formula  space group  case  theory  result
InSbO4  No. 109  -  DFT-HSE06  calculated band gap 2.27 eV
YBiO2Cl2  P4/nmm  -  r2SCAN+D4  volume 17.7 Å³ per atom
LaYAl2O6  Pmc21  -  DFT-r2SCAN  volume 10.6 Å³ per atom
LuPd2Ge2 (lutetium palladium germanide)  No. 139  -  r2SCAN+rVV10  density 10.10 g/cm³; energy above competing phases 36 meV/atom; cohesive energy 5.07 eV/atom; states at Fermi level 0.46 per eV per atom
Cs2YbI2F2  No. 139  -  r2SCAN+rVV10  volume 31.1 Å³ per atom
Ba3Ag4S5  P-1  element: Ag, temperature: 600, vacancies: 0  PET-MAD corrected by r2SCAN+rVV10, by classical dynamics  log tracer diffusion coefficient of Ag (or its upper limit) at 600 K in the perfect crystal -5.10 log₁₀ of cm²/s; log10 of Ag's ionic conductivity (or its upper limit) at 600 K in the perfect crystal, in dynamics under a potential corrected by DFT -0.28 S/cm; activation energy of Ag's diffusion in the perfect crystal, in dynamics under a potential corrected by DFT 0.13 eV
TiMoN2 (titanium molybdenum nitride)  No. 194  (10-12) facet  DFT-r2SCAN  work function 4.18 eV
Cu2SO4  No. 70  face: (0 1 0)  PET-OMat, on slabs that it relaxed and DFT didn't  mean surface energy of the equilibrium shape, from slabs that a learned potential alone relaxed 0.13 J/m²; share of the equilibrium shape on its main form of face, from slabs that a learned potential alone relaxed 54 %; flatness of the equilibrium shape, from slabs that a learned potential alone relaxed 1.32; elongation of the equilibrium shape, from slabs that a learned potential alone relaxed 2.31; sphericity of the equilibrium shape, from slabs that a learned potential alone relaxed 0.77; share of the equilibrium shape on {010}, from slabs that a learned potential alone relaxed 41 %
K2HfCl6  P21/c  -  DFT-HSE06  calculated band gap 5.59 eV
LiAl2PN4  No. 121  -  DFT-r2SCAN  energy above competing phases 3 meV/atom
Ca-Mg-Ni compound CaMgNi  No. 189  (11-20) facet, spin polarisation off  DFT-r2SCAN  surface energy 0.87 J/m²
WS2 with 10^20.54 tantalum dopant atoms per cubic centimetre, synthesized at 1100 °C with the anion share set to 0.6  -  -  HSE06 defect energies with mass action  log10 of the holes per cm³ 20.54; supersaturation -0.153 eV
ZnSnF6  R-3  -  r2SCAN+U, scaled to measurement  energy of Mn²⁺'s emission from r2SCAN+U 2.20 eV
Cs3Ir2Br9 (cesium iridium bromide)  No. 164  -  r2SCAN+rVV10  volume 31.1 Å³ per atom
MgGaIO6  P312  -  r2SCAN+rVV10  calculated band gap 2.95 eV
SiO2: α-quartz with 3 Ge and 1 O added, and 3 Si removed, in charge state −2, structure af9d27  -  -  Ours   (PBEsol)  energy from the start -0.93 eV
Pd/Au(111) with an interlayer of Pt (150 °C)  -  -  RPBE  d-band centre -1.58 eV; lowest exchange energy with the second layer -0.06 eV
Ba-Sc-Cu compound BaScCu8  No. 160  -  DFT-r2SCAN  energy above competing phases 91 meV/atom; states at Fermi level 0.54 per eV per atom
BAs grown in a hydrogen ambient (10^−1 bar, 900 °C, anion share 0) with Zn at a doping level of 10^17.15 cm⁻³ and given a post-growth anneal at 700 °C  -  -  VASP (PBEsol)  log10 of the holes per cm³ 17.00; acceptor level 0.0790 eV; supersaturation 0.388 eV
inverse perovskite LiBaH3  -  -  r2SCAN+rVV10  formation energy -0.65 eV per atom
Zr3Ti2Si3 (zirconium titanium silicide)  No. 193  -  DFT-r2SCAN  volume 17.5 Å³ per atom
Ba2Sc2Cu13  P3m1  -  DFT-r2SCAN  density 5.86 g/cm³; energy above competing phases 47 meV/atom; cohesive energy 3.77 eV/atom; states at Fermi level 0.78 per eV per atom
Ti/GaP(110) interface with an interlayer of 3 atomic layers of Si  -  -  DFT-PBEsol  log10 of the density of mid-gap states 13.28 per eV and cm²; work of separation 3.19 J/m²
defect configuration 428306 of polar orthorhombic HfO2, formed by introducing 2 silicon and 2 hydrogen atoms and removing 2 hafnium  -  -  DFT-r2SCAN  energy from the start -2.96 eV